CuInGeSe4 (No. 82), hole carriers
functional: r2SCAN + SOC
remark: The undoped crystal's own electrons and holes change the coefficient by 10 μV/K or more up to 10¹⁸ per cm³ at 900 K, and the second set's often at heavier doping and lower temperature too. Those values hang on the gap, and on giving electrons and holes the same relaxation time. r2SCAN usually makes a gap too narrow. HSE06 gives these bands a gap of 1.64 eV
(S²σ/τ)_max at T = 300 K subject to abs(S) ≥ 100 μV/K: 17 ×10¹⁰ W/(m K² s)

vendidaite (Al2(SO4)(OH)3Cl·6H2O), electrons in the conduction band
functional: r2SCAN + SOC
S (300 K, doping 1e+18 cm⁻³): -404 uV/K
S (300 K, doping 1e+19 cm⁻³): -214 uV/K
S (300 K, doping 1e+20 cm⁻³): -68 uV/K